Calculated properties

We ran DD-RSH-CAM with spin-orbit coupling on La2CdO4 in Pnma and found that its computed excess of the least direct gap over the band gap by DD-RSH-CAM is 0.04 eV. When LaRh6Sb4 in P-6m2, No. 187 is calculated with r2SCAN+rVV10, the formation energy is -0.67 eV per atom. When a TiN (100) [Fm-3m]/PbZrO3 (011) [Pbam] junction, coincidence cell 2 is calculated with r2SCAN+rVV10, the shortest distance across is 1.88 Å and the interface dipole is -0.750 eV. We ran r²SCAN on Heusler ScCu2In in Fm-3m, No. 225 and found that its formation energy is -0.36 eV per atom. When P42/mnm MgF2(101) on Pnma Ca2GeO4(100) is calculated with r2SCAN+rVV10, the work of separation is 0.575 J/m², the shortest distance across is 2.07 Å and the interface dipole is 2.22 eV. When a PbClF (001) [P4/nmm]/GaAs (110) [F-43m] junction, coincidence cell 2 is calculated with r2SCAN+rVV10, the work of separation is 0.192 J/m², the shortest distance across is 3.50 Å and the interface dipole is 0.0370 eV. When a NaCl (100) [Fm-3m]/BaSrTi2O6 (110) [I4mm] [perovskite (100)] junction is calculated with r2SCAN+rVV10, the work of separation is 1.11 J/m², the shortest distance across is 2.51 Å and the interface dipole is 0.0572 eV. We ran r2SCAN+rVV10 with HSE06 band edges on CaHBr (001) [P4/nmm]/Ge (110) [Fd-3m], coincidence cell 2 and found that its valence offset (film less substrate) is -2.86 eV and its conduction offset (film less substrate) is 1.62 eV. We ran r2SCAN+rVV10 on Fm-3m YSb(100) on Pm-3m Fe4N(100) and found that its work of separation is 2.26 J/m², its shortest distance across is 2.55 Å and its contact potential is -0.0283 eV. We ran r2SCAN+rVV10 with HSE06 band edges on P213 CoSi(100) on P4/nmm CaHBr(001) (remark: this method failed a lab check: a barrier's change between two metals on one substrate) and found that its electron barrier is 1.76 eV and its hole barrier is 3.39 eV. We ran r2SCAN+rVV10 on a GdTaO4 (001) [P2/c]/YScO3 (100) [Pnma] junction and found that its work of separation is 1.80 J/m², its shortest distance across is 2.15 Å and its interface dipole is 0.807 eV. We ran r2SCAN+rVV10 with HSE06 band edges on I-42d AgInSe2(110) on F-43m GaSb(110) and found that its valence offset (film less substrate) is -1.03 eV and its conduction offset (film less substrate) is -0.757 eV. When ZnTe (110) [F-43m]/YCrO3 (100) [Pnma] is calculated with r2SCAN+rVV10 with HSE06 band edges, the valence offset (film less substrate) is 1.63 eV and the conduction offset (film less substrate) is -0.772 eV. We ran r2SCAN with HSE06 band edges on the Ni2Si/BP (001) contact (remark: this method failed a lab check: a barrier's change between two contacts on one III–V crystal; this method failed a lab check: a barrier's change between two nitrides or other such compounds on Si or Ge) and found that its electron barrier is 1.42 eV and its hole barrier is 0.530 eV. We ran r2SCAN+rVV10 with HSE06 band edges on a ThTe (110) [Pm-3m] contact to Mg2Ge (111) [Fm-3m] (remark: this method failed a lab check: a barrier's change between two metals on one substrate) and found that its electron barrier is 0.0541 eV and its hole barrier is 0.367 eV. We ran r2SCAN+rVV10 on Fm-3m LiI(100) on P212121 BaGeO3(001) and found that its work of separation is 0.521 J/m², its shortest distance across is 1.82 Å and its interface dipole is 1.15 eV.